DFT results

crystal	system	functional	remark	d_min(Sn–S) for Sn with CN = 5 [Å]	longest Sn–S bond length (5-fold coordinated Sn) [Å]	d_min(Si–S) for Si with CN = 4 [Å]	longest Si–S bond length (4-fold coordinated Si) [Å]
Janus monolayer of SnS-type SnSiS2 with the SiS half above and the SnS half below	uniform polarization reversal at fixed lattice, at the transition state	r²SCAN+rVV10	not checked against measurements	2.50	3.30	2.22	3.43